the reaction Ti(N(CH3)2)2Cl2* → Ti(CH3NCH2)(N(CH3)2)Cl2* + H* on Si-terminated C49-TiSi2(021) (axes a < c < b) was studied in harmonic transition-state theory on RPBE//rev-vdW-DF2 (remark: the barrier may be too low, as DFT didn't follow the whole path), where its log10 of the reverse rate constant in s⁻¹ at 300 °C, per site at unit coverages equals 4.9 and its log10 γ at 300 °C, γ = reaction probability per gas-surface collision equals -20.0.

The reaction In-O + NH3 → In-NH2 + H-O of one molecule with one In-O bond in In2O3 in the amorphous state (single 2.1 Å bond chosen for low ETS, 5 O around the attacked In and 4 In around the leaving O, whose other bonds make 109°, 122° and 123° with this one) was studied in transition-state theory on r2SCAN+rVV10 (remark: not checked against measurements; a learned potential made the glass; other bonds change too; the search is unsure in glasses with a metal; leaves out any barrier to the bond's final parting; includes a lasting rearrangement of the glass; no tunnelling or back reaction), where its log10 per-bond rate (s⁻¹, equilibrated with 1 bar of gas, 400 °C) equals -1.3 and its log10 per-bond rate (s⁻¹, equilibrated with 1 bar of gas, 900 °C) equals 1.2.

splitting of CH2C(CH2)N* into CH2CN* + CH2* on the mixed hafnium/nitrogen-terminated HfN(100) surface was studied in harmonic transition-state theory on RPBE//rev-vdW-DF2, where its log10 k_fwd (s⁻¹) at 200 °C equals 0.0, its log10 k_fwd (s⁻¹) at 300 °C equals 2.4, its log10 k_fwd (s⁻¹) at 400 °C equals 4.1 and its log10 of the reverse rate constant in s⁻¹ at 300 °C, per site at unit coverages equals 3.9.

The reaction NH3(g) + CH3* → NH2* + CH4(g) (exchange with a surface group; the molecule's H atom bonds to the surface group's C atom, and the rest of the molecule stays on the surface) at a surface In atom on otherwise clean InN(10-10) surface (H bonded to a neighbouring N, A = 1.61 nm² per cell) was studied in HSE06-D3(BJ)//r2SCAN+rVV10 (remark: not checked against measurements; the barrier may be largely the molecule's release from another site), where its E_act, greatest rise from an energy minimum to a first-order saddle point equals 1.62 eV, its energy of the transition state above the separated reactants equals 0.10 eV and its reverse activation barrier with an intermediate as starting state equals 1.29 eV.

Within harmonic transition-state theory on optB88-vdW//rev-vdW-DF2, the reaction Co(tmeda)(C2H5)Cl* → Co(tmeda)(C2H4)Cl* + H* on Co(0001) (tmeda: tetramethylethylenediamine) (remark: the same calculation in rev-vdW-DF2 missed its lab check on barriers; a bond is so stretched that an adsorbate may be little more than its pieces; the barrier may be far too high, as the path may not begin at the reactant's lowest pose; further bonds break past the saddle) is found to have a log10 of the reverse rate constant in s⁻¹ at 300 °C, per site at unit coverages of -5.2.

A Zn atom (bonded to 4 O; 3.51 Å from the defect) at an O vacancy holding two H (charge 0; as two H on metals; the missing O was bonded to 2 Ga and 1 Zn; nearest metals Ga at 1.8 Å, Ga at 1.9 Å, Zn at 2.4 Å, Zn at 2.6 Å and Ga at 3.4 Å) in amorphous Ga-Zn oxide (Ga:Zn = 1:1) was studied in r²SCAN (remark: not checked against measurements; a learned potential made the glass; includes a lasting rearrangement of the glass; with the core hole its sign may differ), where its Zn 1s binding energy shift without final-state effects, relative to the Zn average in the defect-free film equals -0.35 eV and its initial-state Zn 1s core-level shift (CLS) from the same atom's binding energy in the pristine structure equals -0.32 eV.

the (111) surface of cubic bixbyite Y2O3, initially clean, after substitution of 2 Br for each of 6.2 O atoms per nm² (1.94 nm^2 surface supercell) was studied in HSE06//r2SCAN+rVV10 (remark: a rebuilt layer, which a real surface needn't reach), where its vacuum potential energy step change from the unmodified surface, relative to the deep-slab potential equals 2.48 eV.

Within RPBE on r2SCAN geometries, one impact of a neutral 5 eV H atom on clean TiN(100) surface (incident along the normal, aimed at a point 0.1 Å from the highest Ti atom, on a line that passes 0.10 Å from Ti 0.2 Å below the top and 0.10 Å from N 2.2 Å below the top, slab at 0 K, at the moment of the greatest force on the projectile) (remark: not checked against measurements; one trajectory, not a mean; leaves out the loss to the electrons, which may be larger) is found to have a P.E. w.r.t. the resting slab and a non-interacting projectile of 5.17 eV.

A magnesium-on-hafnium substitution next to a niobium-on-hafnium substitution in monoclinic hafnium(IV) oxide (charge 0, spin 1/2, about C1 symmetry, nucleus: Nb with 7 O at 1.84 to 2.31 Å, part of the defect, 4.24 Å from the atom with the most spin) was studied in DD-PBE0 on HSE06 geometries (remark: not checked against measurements; this charge is never the stable one), where its eQV_zz/h of the ⁹³Nb nucleus equals -51.9 MHz.

defect complex of an oxygen vacancy and an added nitrogen atom near the a-SiO2/a-InGaZnO4 heterointerface (3.3 Å into the a-InGaZnO4 from interface 1) was studied in HISS (remark: one site in one model; one charge is only metastable; the glass itself may hold the carrier; the passivant doesn't stay bonded at the defect; includes a wider rearrangement of the stack; an unsure charge correction; the same calculation in HSE06 missed its lab check), where its +5/+4 CTL referenced to the VBM of amorphous InGaZnO4 equals 3.61 eV.

Within r²SCAN, F-43m AlP containing 7.6×10²⁰ cm⁻³ of Be_Al defects (3.12% of Al sites) (periodic dopant array, charge state q = 0, cell fixed to the undoped r2SCAN lattice, local symmetry -43m) (remark: not checked against measurements) is found to have a mean NN distance dNN of Be of 2.239 Å, a Be offset from the regular lattice position of 0.00 Å and a ⟨dNN⟩ of the replaced atom in the pure host of 2.372 Å.

A C atom (bonded to 2 H, N and C; one of 4 alike) of intact adsorbed Zr(NEtMe)4 on bare NiSi(010), in the setting Pnma, whose b is the shortest axis (coverage 0.44 per nm²) was studied in r2SCAN+rVV10 (remark: the thin slab distorts; the surface is metastable, as it has a lower form; partly dissociated, with a bond stretched by over 18%), where its minimum bond distance r_min(C–H) equals 1.09 Å, its longest C–H bond length equals 1.10 Å, its bond length d(C-N) equals 1.47 Å, its C-C bond distance equals 1.53 Å and its height above the topmost non-hydrogen atom of the adsorbate-free surface equals 5.1 Å.